r2SCAN meta-GGA predicts that Y2ScAl6 [P6/mmm] has a bulk modulus of 81 GPa.